PBEsol predicts that Fe3Ir2Pt4Ni3 (P2/m) has an avg. NN distance at the Ir site (12 neighbors) of 2.636 Å.
r2SCAN gives IrCu11 (C2/m) an avg. NN distance at the Ir site (12 neighbors) of 2.570 Å.
r2SCAN gives IrCo2Ni2 (C2/m) an avg. NN distance at the Ir site (12 neighbors) of 2.567 Å.
r2SCAN gives Ir2Ni2Ge3Si (Pm) an avg. NN distance at the Ir site (12 neighbors) of 2.788 Å.